Calculated properties

compound, space group, case, theory, remark, result
α-alumina, -, "Si_Al-Ge_Al pair, charge -1, spin 1/2, about C3 symmetry, nucleus: Al with 6 O at 1.81 to 1.99 Å, 4.09 Å from the atom with the most spin, mean of 3 alike", DD-PBE0 on HSE06 geometries, this charge is never the stable one, quadrupole coupling eQVzz/h of ²⁷Al -4.81 MHz; net spin on the atom (in its Voronoi cell) 0.001 electrons
wurtzite AlN, P63mc, "O on N's site next to Zr on Al's site, charge -1, spin 1/2, about Cs symmetry, nucleus: Al with 4 N at 1.88 to 1.90 Å, 5.32 Å from the atom with the most spin, mean of 2 alike", HSE06, -, quadrupole coupling eQVzz/h of ²⁷Al 1.62 MHz; field-gradient asymmetry η 0.49; net spin on the atom (in its Voronoi cell) 0.004 electrons; net s spin on the atom (in its PAW sphere) 0.002 electrons; net p spin on the atom (in its PAW sphere) 0.002 electrons